r2SCAN gives LiAg2Ge (space group Fm-3m) (remark: not checked against measurements; the phonons aren't converged) a ρ₀λ product (constant mean free path approximation) of 11.8 ×10⁻¹⁶ Ω m².
LAK gives AgMgLa (space group P-62m, no. 189) (cell and coordinates from the r²SCAN meta-GGA) a (ρ₀λ)_a, constant mean free path of 22.2 ×10⁻¹⁶ Ω m², a c-axis ρ₀λ figure of merit in the constant-mean-free-path approximation of 10.9 ×10⁻¹⁶ Ω m² and a ρλ product (constant mean free path, from the direction-averaged conductivity) of 16.5 ×10⁻¹⁶ Ω m².
r²SCAN + SOC predicts that orthorhombic Cu₃Ge (with b the longer of the a and b axes) (remark: not checked against measurements) has a (ρ₀λ)_a, constant mean free path of 8.61 ×10⁻¹⁶ Ω m², a (ρ₀λ)_b, constant mean free path of 9.28 ×10⁻¹⁶ Ω m², a c-axis ρ₀λ figure of merit in the constant-mean-free-path approximation of 11.1 ×10⁻¹⁶ Ω m² and a direction-averaged ρ₀λ product (constant mean free path approximation) of 9.56 ×10⁻¹⁶ Ω m².
r²SCAN + SOC predicts that AlPdLi₂ (space group F-43m, no. 216) (cell and coordinates from the r²SCAN meta-GGA) has a ρ₀λ product (constant mean free path approximation) of 8.29 ×10⁻¹⁶ Ω m².
PBEsol predicts that RbC₈ (space group Fddd, no. 70) (r2SCAN-relaxed structure, a < b < c) has a (ρ₀λ)_a, constant mean free path of 15.0 ×10⁻¹⁶ Ω m², a (ρ₀λ)_b, constant mean free path of 15.1 ×10⁻¹⁶ Ω m², a c-axis ρ₀λ figure of merit in the constant-mean-free-path approximation of 172 ×10⁻¹⁶ Ω m² and a ρλ product (constant mean free path, from the direction-averaged conductivity) of 21.7 ×10⁻¹⁶ Ω m².
LAK predicts that Be₂Ta (space group Fd-3m, no. 227) (cell and coordinates from the r²SCAN meta-GGA) has a ρ₀λ product (constant mean free path approximation) of 15.5 ×10⁻¹⁶ Ω m².
r²SCAN + SOC gives SnPdMgLi (space group F-43m, no. 216) (cell and coordinates from the r²SCAN meta-GGA) a ρ₀λ product (constant mean free path approximation) of 12.2 ×10⁻¹⁶ Ω m².
HSE06 gives AlTa₄C₃ (space group P6₃/mmc, no. 194) (cell and coordinates from the r²SCAN meta-GGA) a (ρ₀λ)_a, constant mean free path of 16.2 ×10⁻¹⁶ Ω m², a c-axis ρ₀λ figure of merit in the constant-mean-free-path approximation of 22.7 ×10⁻¹⁶ Ω m² and a ρλ product (constant mean free path, from the direction-averaged conductivity) of 17.9 ×10⁻¹⁶ Ω m².
HSE06 predicts that CaAgBi (space group P63/mmc) (r2SCAN structure) (remark: without dispersion, so weakly bound layers or chains may lie too far apart; its Fermi surface is small, so slight doping could change this greatly) has a (ρ₀λ)_a, constant mean free path of 1380 ×10⁻¹⁶ Ω m², a c-axis ρ₀λ figure of merit in the constant-mean-free-path approximation of 4120 ×10⁻¹⁶ Ω m² and a ρλ product (constant mean free path, from the direction-averaged conductivity) of 1770 ×10⁻¹⁶ Ω m².
r2SCAN predicts that Ni2Ga3 (space group P-3m1) (r2SCAN structure) has a (ρ₀λ)_a, constant mean free path of 11.6 ×10⁻¹⁶ Ω m², a c-axis ρ₀λ figure of merit in the constant-mean-free-path approximation of 18.5 ×10⁻¹⁶ Ω m² and a ρλ product (constant mean free path, from the direction-averaged conductivity) of 13.3 ×10⁻¹⁶ Ω m².
LAK predicts that C15 Pd₂Ca (cell and coordinates from the r²SCAN meta-GGA) has a ρ₀λ product (constant mean free path approximation) of 18.6 ×10⁻¹⁶ Ω m².
LAK gives C15 LaNi2 (space group Fd-3m) (r2SCAN structure) a ρ₀λ product (constant mean free path approximation) of 16.4 ×10⁻¹⁶ Ω m².